crystal	case	method	remark	result
CHC* on O-precovered Mo(110), 14.3 O nm⁻²	slab cell with a surface area of 1.12 nm²	rev-vdW-DF2	the surface itself rearranges; the layer rearranges into a higher form than its reference, and a lower one may exist; the search may have missed a lower arrangement of the layer	total net Bader charge summed over the adsorbate atoms -0.68 e; change in work function due to adsorption -0.98 eV; highest unscaled harmonic adsorbate frequency ω_max 3173 1/cm
SiPh(OMe)3 adsorbed on amorphous SiO2 with 4.1 Si-CH3 per nm²	coverage 0.69 per nm², intact	r2SCAN+rVV10	one small patch, and a learned potential made the glass	q_ads (Bader, net) 0.03 e; vacuum energy level shift on adsorption -0.02 eV
WCl6 on Ru(0001) with every fcc hollow filled by H	associative (non-dissociative) adsorption at 0.99 nm⁻²	r2SCAN+rVV10	-	q_ads (Bader, net) -0.30 e; adsorbate-induced work function change 0.79 eV
flake-C10 adsorbed on Ir(111)	flake-C10: two fused rings of six bare carbon atoms	rev-vdW-DF2	-	total net Bader charge summed over the adsorbate atoms -1.39 e; ΔΦ_ads at an area of 1.61 nm² per adsorbate -0.18 eV; highest unscaled harmonic adsorbate frequency ω_max 1268 1/cm